Simulation summary

Crystal & Space group & Functional & Remark & Result \\
\hline
RaBe₂AsP & Cmcm & DFT (PBEsol) & doubtful: the gap is so narrow that the bands may be inverted & hole mass (harmonic mean over directions) 0.167 m_e \\
CsVCl₆ & C2/m & HSE06 hybrid DFT & doubtful & hole mass (harmonic mean over directions) 3.068 m_e \\
KPtO6I & P312 & r2SCAN meta-GGA & doubtful: two programs disagree under PBEsol & hole mass (harmonic mean over directions) 8.492 m_e \\
MgGa₂SnN₄ & I4̄2m & DFT (PBEsol) & - & hole mass (harmonic mean over directions) 0.353 m_e; shear modulus (Hill average) 78.10 GPa; Young's modulus (Hill average) 200.9 GPa; elastic constant C11 208.9 GPa; elastic constant C12 127.7 GPa \\
AgAuPbO₂ & C2/c & r2SCAN meta-GGA & - & hole mass (harmonic mean over directions) 0.573 m_e \\
Ge₃S₂Te & P3̄m1 & r2SCAN+rVV10 & doubtful: the gap is so narrow that the bands may be inverted & hole mass (harmonic mean over directions) 0.029 m_e \\
MgCdSeS & I41md & mBJ & - & hole mass (harmonic mean over directions) 0.524 m_e \\
Al₂SiS & I4̄2d & WC & - & hole mass (harmonic mean over directions) 0.585 m_e \\
Mg₂CdZn₃O₆ & P3m1 & mTASK & - & hole mass (harmonic mean over directions) 1.192 m_e \\
Li₂TeI₄Br₂ & C2 & r2SCAN+D3(BJ) & - & hole mass (harmonic mean over directions) 0.765 m_e; highest zone-centre vibration of the computed cell 259.1 cm⁻¹; energy of mixing from Li2TeI6 and Li2TeBr6 in the P-31m structure 7.135 meV/atom \\
Mg₃STe₂ & Imm2 & r2SCAN meta-GGA & - & hole mass (harmonic mean over directions) 0.708 m_e \\
zirconium germanate & Cmmm & DFT-LDA & - & hole mass (harmonic mean over directions) 1.683 m_e \\